## Fe3Pd5 in Pm, monoclinic
MACE-MPA-0 (machine-learned potential) results
min. optical phonon freq. at Γ (imag. as negative): 61.95 1/cm

## delafossite CuRhO2, +3.6% biaxial strain parallel to (0001), zero out-of-plane strain
DFT (PBE) results
min. optical phonon freq. at Γ (imag. as negative): 134.1 1/cm

## HfMo3N4 in C2/m
MACE-MPA-0 (machine-learned potential) results
min. optical phonon freq. at Γ (imag. as negative): 103.7 1/cm

## TaAs in I41md, tetragonal
DFT (PBE) results
min. optical phonon freq. at Γ (imag. as negative): 117.7 1/cm

## Ba2AlTaO6 in Fm-3m
DFT (LDA) results
min. optical phonon freq. at Γ (imag. as negative): 143.4 1/cm

## Cd2AgSn2 in I41/amd, tetragonal
SevenNet-0 (machine-learned potential) results
min. optical phonon freq. at Γ (imag. as negative): -25.36 1/cm

## TaSnS4, freestanding sheet
PET-MAD-S 1.6 (machine-learned potential) results
min. optical phonon freq. at Γ (imag. as negative): 42.75 1/cm

## ScInGaN3 in P3m1, trigonal, uniaxially strained by +1.5% along [1-100]
DFT (PBE) results
min. optical phonon freq. at Γ (imag. as negative): 87.52 1/cm

## In3GaP4 in R3m, rhombohedral
PET-OMat-S (machine-learned potential) results
min. optical phonon freq. at Γ (imag. as negative): 45.33 1/cm

## ZrZn3 in Pm-3m, cubic
DFT (r2SCAN) results
min. optical phonon freq. at Γ (imag. as negative): 110.7 1/cm

## TiRuIrAl in P4mm, tetragonal
DFT (r2SCAN) results
min. optical phonon freq. at Γ (imag. as negative): 145.7 1/cm

## MoSSe in P-3m1, trigonal, -4.5% biaxial strain parallel to (0001), zero out-of-plane strain
MACE-MPA-0+D3(BJ) (machine-learned potential) results
min. optical phonon freq. at Γ (imag. as negative): 29.78 1/cm

## InAlSb2 in P-4m2, tetragonal
DFT (PBE) results
min. optical phonon freq. at Γ (imag. as negative): 48.38 1/cm

## Pb3ZrO5 in I4/mcm
SevenNet-l3i5 (machine-learned potential) results
min. optical phonon freq. at Γ (imag. as negative): -135.8 1/cm

## t-HfO2, +4.5% biaxial strain parallel to (001), zero out-of-plane strain
DFT (PBEsol) results
min. optical phonon freq. at Γ (imag. as negative): -101.2 1/cm
one-third of the trace of the high-frequency dielectric tensor: 5.178
n_avg (long-wavelength limit, mean over directions): 2.276
birefringence (n_e − n_o): -0.203
experiment: unstrained HfO2 (phase not stated): electronic permittivity 4 (refractive index squared), refractive index 2.08 (at 600 nm, 298 K)

## GaInAsSb in Pmm2, orthorhombic
DFT (PBE) results
min. optical phonon freq. at Γ (imag. as negative): 49.92 1/cm

## PtAgCu3 in R3m, rhombohedral
EAM (force field) results
min. optical phonon freq. at Γ (imag. as negative): 41.41 1/cm

## GeSi5 in P3m1, trigonal
DFT (r2SCAN) results
min. optical phonon freq. at Γ (imag. as negative): 90.16 1/cm

## Ga2S2Se in Imm2, orthorhombic, -1.2% biaxial strain parallel to (100)
PET-MAD-S 1.6 (machine-learned potential) results
min. optical phonon freq. at Γ (imag. as negative): 57.48 1/cm

## wurtzite GaN in P63mc, hexagonal, uniaxially strained by +1.2% along [1-100]
GFN1-xTB (tight binding) results
min. optical phonon freq. at Γ (imag. as negative): 96.79 1/cm

## Cs2PbCdBr6 in Pmm2, orthorhombic
SevenNet-l3i5 (machine-learned potential) results
min. optical phonon freq. at Γ (imag. as negative): -39.22 1/cm

## Ge3Si in P3m1
DFT (PBE) results
min. optical phonon freq. at Γ (imag. as negative): 60.69 1/cm

## V2Si3Ge in Amm2, orthorhombic
PET-OMAD-S (machine-learned potential) results
min. optical phonon freq. at Γ (imag. as negative): 176.3 1/cm

## NaSbSeTe in R3m
PET-MAD-S 1.6 (machine-learned potential) results
min. optical phonon freq. at Γ (imag. as negative): 52.36 1/cm